Simulation summary

clean (111) surface of copper, reaction [C4H9S]* + Ru(EtCp)(dmpd) → dmpd* + [C4H9S]Ru(EtCp) (Ru(EtCp)(dmpd) = (2,4-dimethylpentadienyl)(ethylcyclopentadienyl)ruthenium) at a full inhibitor layer of butanethiol (bound by BuSH → C4H9S* + ½ H2; 6.1 per nm²), 1.48 nm² cell | rev-vdW-DF2//r²SCAN+rVV10 (remark: not checked against measurements; a surface atom is drawn up, over an unknown barrier; an inhibitor lifts off the surface, over an unknown barrier; from a constrained structure, not a true saddle; its electronic state is in doubt) | ΔETS (vs. separated reactants) 4.36 eV | transition-state energy relative to the adsorbed state 4.76 eV
bare W(110), reaction HfCp(NMe2)3 → C11H22HfN3* + H* (by C-H scission; HfCp(NMe2)3 = (cyclopentadienyl)tris(dimethylamido)hafnium) at a full inhibitor layer of benzenethiol (bound by PhSH → C6H5S* + ½ H2; 2.0 per nm²), less one molecule per cell,, 1.48 nm² cell | rev-vdW-DF2//r²SCAN+rVV10 (remark: not checked against measurements) | ΔETS (vs. separated reactants) -1.49 eV | transition-state energy relative to the adsorbed state 0.51 eV | ETS(inhibited) − ETS(uninhibited), each at its best site 1.18 eV | ΔE_rxn (separated reactants → adsorbed products) -2.65 eV
amorphous HfO₂ with 6.7×10¹⁴ OH/cm², reaction O-H* + Hf(NMe2)4 → O-Hf(NMe2)3* + HNMe2 (Hf(NMe2)4 = tetrakis(dimethylamido)hafnium) at a full inhibitor layer of HCOOH (bound by HCOOH + OH* → CHO2* + H2O; 6.7 per nm²), less one molecule per cell,, 1.19 nm² cell | rev-vdW-DF2//r²SCAN+rVV10 (remark: not checked against measurements; a lower path may exist; an unconfirmed saddle; one patch of a glass that a learned potential made; other bonds change too; the inhibitors move aside, over an unknown barrier) | ΔETS (vs. separated reactants) -0.78 eV | transition-state energy relative to the adsorbed state 0.26 eV
bare (100) face of TiN, reaction Ru(EtCp)(NC4H4) → C11H12NRu* + H* (by C-H scission, on the surface's metal atoms; Ru(EtCp)(NC4H4) = (ethylcyclopentadienyl)(pyrrolyl)ruthenium) at a full inhibitor layer of bis(dimethylamino)dimethylsilane (bound by SiMe2(NMe2)2 → SiC4H12N* + C2H6N*; 1.1 per nm²), less one molecule per cell,, 1.78 nm² cell | optB88-vdW//r²SCAN+rVV10 (remark: not checked against measurements) | ΔETS (vs. separated reactants) -0.83 eV | transition-state energy relative to the adsorbed state 1.85 eV | ETS(inhibited) − ETS(uninhibited), each at its best site -0.25 eV
amorphous SiO₂ with 4.1×10¹⁴ OH/cm², reaction O-[C3H9Si]* + TiI4 → O-TiI3* + [C3H9Si]I at a full inhibitor layer of (dimethylamino)trimethylsilane (bound by SiMe3(NMe2) + H* → SiC3H9* + C2H7N; 2.8 per nm²), 1.45 nm² cell | optB88-vdW//r²SCAN+rVV10 (remark: not checked against measurements; one patch of a glass that a learned potential made; the slab has a lower form) | ΔETS (vs. separated reactants) 1.73 eV | transition-state energy relative to the adsorbed state 2.37 eV | ΔE_rxn (separated reactants → adsorbed products) 0.25 eV | ΔE_rxn (separated reactants → separated products) 0.02 eV
clean (0001) surface of ruthenium, reaction Ru(acac)2(CO)2 → Ru(acac)(CO)2* + acac* (Ru(acac)2(CO)2 = bis(acetylacetonato)dicarbonylruthenium) at a full inhibitor layer of acetic acid (bound by AcOH → C2H3O2* + ½ H2; 7.6 per nm²), less one molecule per cell,, 1.57 nm² cell | optB88-vdW//r²SCAN+rVV10 (remark: not checked against measurements; a surface atom is drawn up, over an unknown barrier; from a constrained structure, not a true saddle; its electronic state is in doubt) | ΔETS (vs. separated reactants) 4.50 eV | transition-state energy relative to the adsorbed state 5.60 eV | ETS(inhibited) − ETS(uninhibited), each at its best site 7.11 eV